CsCo<sub>2</sub>S<sub>2</sub>(101) in I4/mmm, no. 139, 7.1 Å film
functional: DFT (r2SCAN)
maximum local spin moment: 2.205 μB

CrAl<sub>2</sub> in Cmcm, no. 63
functional: DFT (r2SCAN)
unit-cell parameter a: 3.140 Å
lattice constant b: 13.02 Å
length of lattice vector c: 4.142 Å

Ca<sub>3</sub>AlO in Pm-3m, no. 221, Fe dopant on an Al site (Fe<sub>Al</sub>), 25% Fe
functional: DFT (PBEsol)
remark: doubtful: the run may have ended in a false, metastable or unconverged electronic or spin state
electronic density of states near the Fermi level (within about 0.4 eV): 0.738 states/eV per atom
spin polarization near E<sub>F</sub>: -35.20 %
total magnetic moment per cell: 1.573 μB
maximum local spin moment: 2.548 μB

CrFeSb<sub>4</sub>(110) in P2/m, no. 10, 11.1 Å film
functional: r2SCAN+rVV10
total magnetic moment per atom: 0.9 μB per atom

ZrTiSe4 in C2/m, sheet, 2 layers
functional: DFT (r2SCAN)
E<sub>vac</sub> − E<sub>VBM</sub>: 5.6 eV

PbZnSeTe in P3m1, no. 156
functional: HSEsol
m<sub>e</sub>*: 0.14 m_0

HfTiMnRh in P4mm, no. 99, neutral antisite Hf on the Ti sublattice (Hf<sub>Ti</sub>), 32-atom cell, from the pure elements
functional: MACE-MPA-0 (machine-learned potential)
ΔE<sub>f</sub>: 0.1 eV

Sc6MnGa5 in Immm, (001) surface, 13.9 Å film
functional: HISS
computed band-gap energy: 0.0 eV

YNiGa(010) in Pnma, no. 62, 8.5 Å film
functional: DFT (r2SCAN)
surface energy γ: 1.5 J/m2

NbRu<sub>3</sub>Ge<sub>2</sub>(110) in P4/mmm, no. 123, 8.5 Å film
functional: rev-vdW-DF2
remark: doubtful: it includes the strain energy of another functional's geometry
surface energy γ: 1.7 J/m2

CrRh<sub>4</sub>(110) in I4/m, no. 87, 8.4 Å film
functional: DFT (PBEsol)
surface energy γ: 3.1 J/m2

ordered CdS<sub>0.6</sub>Se<sub>0.4</sub> in C2, no. 5, neutral vacant Cd site (Va<sub>Cd</sub>) (site 3 of 3), 30-atom cell
functional: DFT (r2SCAN)
remark: doubtful: the moment doesn't fit the electron count, so bands are partly filled on this k-mesh
computed width of the largest electronic gap close to E<sub>F</sub>: 1.343 eV
computed ε(lowest unoccupied) − ε(highest occupied): 0.000 eV

MgCuPI in Pmm2, neutral P vacancy, 32-atom cell, from the pure elements
functional: DFT (LDA)
remark: doubtful: it includes the strain energy of another functional's geometry
ΔE<sub>f</sub>: 0.2 eV

YMnPdSi2 in I-4m2
functional: PBEsol+DMFT
maximum long-time d-shell magnetic moment in the paramagnetic phase: 1.444 μB
max. instantaneous d moment: 2.353 μB
m*/m<sub>band</sub>: 2.152

K2ScInO4 in P2/m, N substituting for O (next to 2 In and 1 Sc), 1 in 16
functional: rMS-RPBEl
total magnetic moment per cell: 1 μB
maximum local spin moment: 0.531 μB

V8Ir in I4/mmm
functional: DFT (PBEsol)
electronic density of states near the Fermi level (within about 0.2 eV): 1.084 states/eV per atom